At the r2SCAN+rVV10 level, C12H24B2F8Na5NdO21 [R32] (remark: 4f levels left out) shows a pressure derivative of the band gap of -32.9 meV/GPa, a calculated ∂Eg/∂(ln V) of 0.68 eV, a calculated derivative of the smallest direct gap with respect to ln V of 0.69 eV and an inverse volume compressibility of 20.8 GPa. According to DFT-r2SCAN, La2ZrO5 [Pnma] has a pressure derivative of the band gap of -16.2 meV/GPa, a calculated ∂Eg/∂(ln V) of 2.30 eV, a calculated derivative of the smallest direct gap with respect to ln V of 0.44 eV and an inverse volume compressibility of 142 GPa. At the r2SCAN+rVV10 level, C10H16O2 [Cc] shows a pressure derivative of the band gap of -49.3 meV/GPa, a calculated ∂Eg/∂(ln V) of 0.70 eV, a calculated derivative of the smallest direct gap with respect to ln V of 0.66 eV and an inverse volume compressibility of 14.2 GPa. According to r2SCAN+rVV10, La2SeS2 [Immm] has a pressure derivative of the band gap of -32.8 meV/GPa, a calculated ∂Eg/∂(ln V) of 1.65 eV, a calculated derivative of the smallest direct gap with respect to ln V of 2.19 eV and an inverse volume compressibility of 50.3 GPa. At the DFT-r2SCAN level, ilmenite NaNbO3 shows a pressure derivative of the band gap of 10.3 meV/GPa, a calculated ∂Eg/∂(ln V) of -0.80 eV, a calculated derivative of the smallest direct gap with respect to ln V of -0.73 eV and an inverse volume compressibility of 77.9 GPa. As measured, NaNbO3 (Pbcm) has a bulk modulus of 157.5 GPa (298 K). According to DFT-r2SCAN, BeCdGe2P4 [I-4] has a pressure derivative of the band gap of 22.6 meV/GPa, a calculated ∂Eg/∂(ln V) of -1.84 eV and an inverse volume compressibility of 81.5 GPa. At the DFT-r2SCAN level, Ag3SbF12 [P-1] shows a pressure derivative of the band gap of 62.3 meV/GPa, a calculated ∂Eg/∂(ln V) of -1.23 eV, a calculated derivative of the smallest direct gap with respect to ln V of -1.06 eV, a logarithmic derivative of the magnetic moment with respect to volume of -0.77 and an inverse volume compressibility of 19.7 GPa. At the DFT-r2SCAN level, Sr3B2S6 [C2/c] shows a pressure derivative of the band gap of -37.9 meV/GPa, a calculated ∂Eg/∂(ln V) of 1.48 eV and an inverse volume compressibility of 39.2 GPa.